| Compound | Space group | Functional | Volume [A^3/atom] |
|---|---|---|---|
| ordered ZnSn0.5Si0.5Sb2 | I-4 | DFT-PBEsol | 29.0 |